Simulation summary

Within r²SCAN, Sc$_{2}$Ru$_{3}$Si [P6$_{3}$/mmc] (remark: the magnetic order is undecided) is found to have a maximum local moment m$_{max}$ of 0.69 Bohr magnetons, a spontaneous magnetization of 0.22 T, an abs(P(E$_{F}$)) of 5 % and a min(E$_{non}$-FM) − E$_{FM}$ of 2 meV per magnetic atom.
Within HSE, Si$_{2}$As$_{11}$ [P2/m] is found to have a calculated bandgap energy of 0.74 eV.
ErHSe [P$\bar{6}$m2] was studied in HSE, where its phonon thermal conductivity in the direction of highest conductivity at 300 K from HSE06 Boltzmann transport calculations equals 21.71 W/(m K).
Ge3Si [P-4m2] (carriers: holes, level: full, length: 16, thickness: 5, oxide: 1, gates: 2, supply: 0.7, off: -8) was studied in DEVSIM, from full matrix elements in PBEsol, on HSE06's bands (remark: with a gap too narrow to bar tunnelling), where its on-state current of the p-type transistor equals 1115 μA/μm.
Within r²SCAN, ZnAl2GeN4 [I-42m] is found to have a ρ of 4.74 g/cm³, an energy relative to competing phases of 9 meV per atom and an atomisation energy per atom of 4.94 eV/atom.
Within r²SCAN, Be2PdSe3 [P42/mmc] is found to have a ρ of 5.35 g/cm³, an energy relative to competing phases of 28 meV per atom and an atomisation energy per atom of 3.94 eV/atom.
Measurements on Ta5Si3 (I4/mcm) find a density of 13.06 g/cm³ (X-ray). alpha-Ta5Si3 [I4/mcm] was studied in r²SCAN, where its ρ equals 13.00 g/cm³, its energy relative to competing phases equals -61 meV per atom, its atomisation energy per atom equals 7.39 eV/atom and its electronic DOS g(E$_{F}$) equals 0.33 per eV per atom.
Within r²SCAN, ScNb$_{3}$Tc$_{2}$Ru$_{2}$H [P4/mmm] is found to have a G of 100 GPa and an E of 261 GPa.
As$_{2}$TeS$_{2}$ [P2$_{1}$/c] was studied in HSE, where its calculated bandgap energy equals 2.02 eV.
WTeSe [P6$_{3}$mc] was studied in r²SCAN+rVV10 (remark: with spin-orbit coupling), where its energy relative to competing phases equals 51 meV per atom.
Mg$_{3}$N$_{2}$ [P6$_{3}$/mmc] was studied in r²SCAN, where its mean atomic volume equals 12.5 Å3/atom.
Within r²SCAN+rVV10, β-SeO$_{2}$ is found to have a calculated bandgap energy of 4.15 eV.
SrSi(BO$_{3}$)$_{2}$ [R$\bar{3}$] was studied in r²SCAN, where its ρ equals 3.81 g/cm³, its energy relative to competing phases equals 82 meV per atom and its atomisation energy per atom equals 6.45 eV/atom.
Within r²SCAN, LiBiO2 [Iba2] is found to have a magnetization M of 0.00 μB per atom.
Within r²SCAN, ScMo(BO$_{3}$)$_{2}$ [R$\bar{3}$] is found to have a magnetization M of 0.00 μB per atom.
Within r²SCAN, Ru4SnGe3 [R3] (carriers: holes, per-atom: 0.1) is found to have a superconducting critical temperature T$_{c}$ at a hole concentration of 0.1 per atom in r2SCAN of 0.0 K, a r2SCAN superconducting transition temperature from anisotropic theory with 0.1 holes per atom of 0.0 K, a r2SCAN electron-phonon coupling constant λ at a doping of 0.1 holes per atom of 0.19 and an Allen–Dynes log-average phonon frequency (0.1 holes/atom, r2SCAN) of 17.4 meV.
Within r²SCAN, full-Heusler Fe$_{2}$TiSi is found to have a G of 171 GPa and an E of 419 GPa.
Within HSE06+D3, ZrSnO$_{3}$ [R$\bar{3}$] is found to have a calculated smallest valence-to-conduction band separation at the same k-point of 3.70 eV, a ρ of 5.16 g/cm³ and an energy relative to competing phases of 187 meV per atom.
Within r²SCAN, the (01-12) surface of Ca2Mg2Zn15 [R-3m] is found to have a WF of 3.78 eV.
CrWMo2S8 [Cmcm] was studied in HSE06+D3, where its magnetization M equals 0.00 μB per atom.
AcGaN$_{2}$ [P2$_{1}$/c] was studied in r²SCAN, where its G equals 43 GPa and its E equals 113 GPa.
La$_{2}$ScGaO$_{6}$ [P2$_{1}$/c] (temperature: 300) was studied in Boltzmann equation in r²SCAN, where its orientationally averaged κ$_{lat}$ at 300 K from r2SCAN equals 4.7 W/(m K), its 300 K lattice thermal conductivity (LTC) in the lowest-κ direction from r2SCAN Boltzmann transport calculations equals 4.01 W/(m K), its max/min LTC anisotropy at 300 K (DFT-r2SCAN + BTE) equals 1.32, its r2SCAN Boltzmann-equation mean phonon linewidth relative to frequency at 300 K equals 2.80 % and its relative coherence contribution to the lattice thermal conductivity at 300 K (BTE, r2SCAN) equals 10.41 %.
Within r²SCAN+rVV10, GaAlSi2As2 [P3m1] is found to have a calculated smallest valence-to-conduction band separation at the same k-point of 1.07 eV.
The (111) surface of CdAl2Te4 [Pmm2] was studied in r²SCAN+rVV10, where its surface energy equals 0.39 J m-2.
Cu$_{4}$Co$_{3}$AlO$_{8}$ [R$\bar{3}$m] was studied in r²SCAN+U, where its bulk elastic modulus equals 197 GPa.
Within r²SCAN, Cu$_{3}$Ag$_{3}$Sn$_{2}$ [P$\bar{6}$m2] is found to have a ρ of 9.41 g/cm³, an energy relative to competing phases of 112 meV per atom, an atomisation energy per atom of 3.24 eV/atom and an electronic DOS g(E$_{F}$) of 0.25 per eV per atom.
Within GGA-PBEsol, CuBe$_{4}$Si [F$\bar{4}$3m] is found to have a bulk elastic modulus of 124 GPa.
Within r²SCAN+rVV10, CaSnBi$_{2}$ [I$\bar{4}$2d] is found to have a mean atomic volume of 38.5 Å3/atom.
Within HSE, In$_{2}$MoO$_{6}$ [P321] is found to have a calculated bandgap energy of 3.38 eV.
wurtzite HgTe was studied in r²SCAN+rVV10, where its magnetization M equals 0.00 μB per atom.
Within r²SCAN+rVV10, GaAs$_{5}$ [Pna2$_{1}$] is found to have a calculated smallest valence-to-conduction band separation at the same k-point of 0.58 eV.
CoSc(BO3)2 [R-3] was studied in r²SCAN, where its ρ equals 4.14 g/cm³, its energy relative to competing phases equals 41 meV per atom and its atomisation energy per atom equals 6.39 eV/atom.